Compound, Symmetry, Case, Method, Remark, Result
Pb3SnSSe3, Pmm2, "neutral S interstitial, 32-atom cell, from the pure elements", HSE06, -, formation enthalpy 1.11 eV
orthorhombic CaV₂O₅, Pmmn, -, PBEsol+SOC, not the ground state, highest spin magnetic moment among all atomic sites 0.966 μB; max. abs. orbital moment on a single atom 0.018 μB
monoclinic Ru₂Pt₅AgAl₇, Cm, -, OFR2, "doubtful: the cells may differ in a second way, such as a distortion that only some of them made, so their differences needn't come from the stated change", density of states within about 0.4 eV of the Fermi energy 0.607 states/eV per atom
SrAgCu, -, "(11-20) film, about 11 Å thick, with Cd for the outermost Ag", BLYP, -, work function φ 2.43 eV